DFT results

Formula, Symmetry, Functional, Long-wavelength birefringence in the independent-particle approximation, Zero-frequency IPA refractive index n(0)
NaNd5Se8, #82, "r2SCAN with independent particles and HSE06's gap, at long wavelengths", 0.026, 2.84
PbTi2O6, #60, "r2SCAN with independent particles and HSE06's gap, at long wavelengths", 0.107, 2.39
Magnéli phase trivanadium pentoxide, #13, "r2SCAN+U with independent particles and r2SCAN+U's gap, at long wavelengths", 0.454, 3.11
BaAg2GeS4, I-42m, "r2SCAN with independent particles and HSE06's gap, at long wavelengths", 0.167, 2.39